GGA-PBE predicts that Mg5Se2Te3 (C2/m) (under +3.38% shear between [100] and [010]) (remark: without LO-TO splitting) has an ω_max(Γ) of 221 1/cm.